Simulation summary

## CH₂CHC(CCH)CHC adsorbed on the Ru (101̄5) facet
rev-vdW-DF2 results
remark: this method missed its lab check
E_f (vs. CH₄(g), H₂(g)): 5.62 eV

## nitrogen incorporated in place of oxygen in a low-density amorphous InGaZnO₄ network (mass density 4.75 g/cm³), at an O site originally bonded to Ga at 1.86 Å, Zn at 1.96 Å, Zn at 2.00 Å, Zn at 2.07 Å, Fermi level at the conduction band minimum, against ½N2 and ½O2
hybrid DFT (HSE06) results
remark: a learned potential made the glass; not checked against measurements, and a related check on crystals missed; a single hole may be bound too weakly; one site in one model
formation energy in charge state 0: 5.04 eV

## cyclo-C(CH₂CH₃)(O)CHCHCHCHCH adsorbed on Mo(110)
optB88-vdW//rev-vdW-DF2 results
remark: the same calculation in rev-vdW-DF2 missed its lab check
formation energy taking CH₄(g), H₂O(g) and H₂(g) as reference states: 4.88 eV